Task: estimate the DFT (PBEsol) result for the (010) surface of CaYCu2Ga4 in Amm2 (10.6 Å film).
Answer: DOS within ~0.2 eV of EF 0.423 states/eV per atom

Task: estimate the r²SCAN+D3(BJ) result for the (100) surface of Y2Rh2Zn in Immm (10.2 Å film) (remark: doubtful).
Answer: DOS within ~0.2 eV of EF 0.514 states/eV per atom

Task: estimate the SG4 result for the (001) TaNiB surface in Cmcm, no. 63 (7.6 Å film) (remark: doubtful).
Answer: DOS within ~0.2 eV of EF 0.638 states/eV per atom

Q: What does r²SCAN-L give for the (10-10) surface of TiCoSn in P63/mmc (11.4 Å film)?
A: The DOS within ~0.2 eV of EF is 1.129 states/eV per atom.

Task: estimate the DFT (r2SCAN) result for the (010) surface of PdAgS4 in P2/c (11.6 Å film).
Answer: DOS within ~0.2 eV of EF 0.567 states/eV per atom

Q: What does MS-B86bl give for the (11-20) surface of SrIrZn2 in R-3m (4.3 Å film)?
A: The DOS within ~0.2 eV of EF is 0.432 states/eV per atom.

Task: estimate the HISS result for the (110) Fe₃CoNi surface in P4mm, no. 99 (6.9 Å film).
Answer: DOS within ~0.2 eV of EF 0.168 states/eV per atom, electron spin polarization in an energy window around EF 17.88 % and maximum site-projected spin moment 3.394 μB

Q: What does DFT (PBEsol) give for the (101) Ti₂VIr₃ surface in P4/mmm, no. 123 (11.0 Å film)?
A: The DOS within ~0.2 eV of EF is 0.746 states/eV per atom.